Simulation summary

Task: estimate the GGA-PBE result for TaInS2 (space group P-6m2) (+1.5% uniaxial strain along [1-100]).
Answer: atomic volume 21.8 Å³ per atom

Q: What does rVV10 give for Pb2CoZnO4 (space group P4/mmm)?
A: The electronic density of states near the Fermi level (within about 0.2 eV) is 0.527 states/eV per atom, the near-E_F spin polarization is -73.47 % and the maximum atom-resolved spin moment is 1.786 μB.

Q: What does revTPSS give for BFN (Ba2FeNbO6) (space group P4/mmm) (-1.5% biaxial strain in the (001) plane) (remark: not the ground state)?
A: The net magnetic moment μ is 0.40 μ_B/atom.

Q: What does GGA-PBE give for MnNiAgGe (space group F-43m) (remark: doubtful: it includes the strain energy of another functional's geometry)?
A: The formation enthalpy is 0.10 eV/atom.

Task: estimate the WC result for Li2CdZnF6 (space group R3) (+1.6% uniaxial strain along [11-20]).
Answer: atomic volume 11.1 Å³ per atom

Q: What does SevenNet-l3i5 (machine-learned potential) give for FePtNi6 (space group P4/mmm)?
A: The second-order elastic constant C44 is 111.4 GPa.

Q: What does SevenNet-0 (machine-learned potential) give for SrHfRu6Si4 (space group P6/mmm)?
A: The formation enthalpy is -0.51 eV/atom.

Q: What does r²SCAN give for Cr2O3 (space group R-3c) (+2% biaxial strain in the (10-10) plane)?
A: The net magnetic moment μ is 0.00 μ_B/atom.